Simulation summary

Ru2Si (space group Fm-3m, cubic) by PBEsol+DMFT → maximum dynamically screened moment of a d shell in the paramagnetic state 0.187 μ_B, max. d-shell μ_inst 1.509 μ_B, quasiparticle mass enhancement factor m*/m_b 1.262
CaYRh2 (space group Cmmm, orthorhombic) by WC → near-Fermi-level density of states (DOS, window half-width ≈ 0.4 eV) 0.422 states/eV per atom
KAuC2 (space group P42/mmc, tetragonal) by HSEsol → calculated band gap 2.89 eV
TiRe2Mo (space group Fm-3m, cubic) by WC → near-Fermi-level density of states (DOS, window half-width ≈ 0.2 eV) 0.391 states/eV per atom, ⟨v_F⟩ 4.149 10⁵ m/s
Ta4Co3 (space group P6/mmm) by WC → near-Fermi-level density of states (DOS, window half-width ≈ 0.2 eV) 0.930 states/eV per atom
TiRe3S6Te2 (space group P3m1) by DFT (LDA) → near-Fermi-level density of states (DOS, window half-width ≈ 0.4 eV) 0.661 states/eV per atom, highest spin magnetic moment among all atomic sites 0.000 μ_B
ordered Hg0.2Zn0.8Te (space group P3m1, trigonal) by DFT (r2SCAN) → density ρ 6.110 g/cm^3, average nearest-neighbor distance 2.667 Å, unit-cell parameter a 4.371 Å, c lattice constant 36.14 Å, mean distance between the mercury site and the 4 closest atoms 2.794 Å
hexagonal antiperovskite Ba3NBi by vdW-DF-cx → calculated E_g^dir 0.846 eV
Zn2Si (space group Fm-3m) by WC → calculated band gap 0.00 eV
Cs2TeBr3Cl3 (space group Cm, monoclinic) by DFT (r2SCAN) → enthalpy of formation -1.45 eV per atom
KHClI (space group Pm, monoclinic), 8 GPa by DFT (r2SCAN) → density ρ 3.735 g/cm^3, average nearest-neighbor distance 1.974 Å, minimum distance from K to its nearest neighbors 3.001 Å, longest K bond length in the first coordination shell 3.353 Å, volume change -39.33 %
Heusler FeCo2Ge (space group Fm-3m, cubic), -1.2% [110] uniaxial strain by DFT (LDA) → V/N 11.0 Å^3/atom
Sr2AgAs (space group Fm-3m, cubic) by PBEsol+D3 → wavenumber of the lowest-lying optical phonon at the Brillouin zone centre (negative if imaginary) 81.62 cm^-1
Nb2GaC MAX phase (space group P63/mmc), +0.8% biaxial strain in the (10-10) plane by DFT (r2SCAN) → wavenumber of the lowest-lying optical phonon at the Brillouin zone centre (negative if imaginary) 80.80 cm^-1
BaSiP2O8 (space group C2/m, monoclinic), 6 GPa by DD-r2SCANH → calculated E_g^dir 9.887 eV
Zn2Hg4Se5Te (space group P3m1), +3% biaxial strain in the (10-10) plane by Stillinger-Weber (force field) (remark: without LO-TO splitting) → ω_max(Γ) 302 cm^-1